* ordered Mg$_{0.5}$Zn$_{0.5}$S(001) surface (Pnma, no. 62), 13.7-Å-thick slab: HSE06 surface energy 0.50 J m⁻²
* ordered Hg$_{0.5}$Zn$_{0.5}$Se(010) surface (Cm, no. 8), 10.3-Å-thick slab: PBEsol surface energy 0.28 J m⁻²
* SnPb$_4$S$_4$Te(11$\bar{2}$0) surface (R3m, no. 160), 8.5-Å-thick slab: r²SCAN (remark: doubtful: the cells may differ in a second way, such as a distortion that only some of them made, so their differences needn't come from the stated change) surface energy 0.23 J m⁻²
* Al$_2$EuGe$_2$(11$\bar{2}$0) surface (P$\bar{3}$m1, no. 164), 6.3-Å-thick slab: HSE06 (remark: doubtful: it includes the strain energy of another functional's geometry) surface energy 0.91 J m⁻²
* Pt$_3$SrBa$_3$(0001) surface (R$\bar{3}$, no. 148), 12.0-Å-thick slab: PET-OMat-S (machine-learned potential) surface energy 0.29 J m⁻²
* TcP$_3$(010) surface (Pnma, no. 62), 6.1-Å-thick slab: PET-OMat-S (machine-learned potential) surface energy 1.45 J m⁻²
* PtTl$_2$Cl$_5$Br(100) surface (I4mm, no. 107), 13.8-Å-thick slab: HSE06 surface energy 0.07 J m⁻²
* ordered Hf$_{0.5}$Zr$_{0.5}$Ga(001) surface (I$\bar{4}$m2, no. 119), 10.1-Å-thick slab: PBEsol surface energy 1.66 J m⁻²
* NbCo (Pnma), (010) surface, 7.9 Å film: MACE-MPA-0 (machine-learned potential) surface energy 2.24 J m⁻²
* Sn$_3$K$_2$Te$_5$(100) surface (C2/m, no. 12), 13.6-Å-thick slab: PBEsol surface energy 0.14 J m⁻²
* PtRhGe$_2$(010) surface (Pmn2$_1$, no. 31), 5.5-Å-thick slab: r²SCAN surface energy 1.91 J m⁻²
* InCdAgS$_3$(010) surface (Cm, no. 8), 6.1-Å-thick slab: r²SCAN surface energy 0.47 J m⁻²
* Al$_3$V$_2$(001) surface (P4$_1$32, no. 213), 10.0-Å-thick slab: r²SCAN surface energy 1.79 J m⁻²
* Sc$_2$SbS(100) surface (Pnma, no. 62), 9.9-Å-thick slab: r²SCAN surface energy 1.32 J m⁻²
* Al$_2$O$_3$ (aluminum oxide) (P2$_1$/c, no. 14), (001) face, 7.5-Å-thick slab: r2SCAN+D3(BJ)-ATM surface energy 1.57 J m⁻² [measured: Al2O3 (phase not stated): mean surface energy 0.905 J/m² (polycrystal)]
* rutile VO2 (P42/mnm), (101) surface, 7.2 Å film: MACE-MPA-0 (machine-learned potential) surface energy 0.94 J m⁻²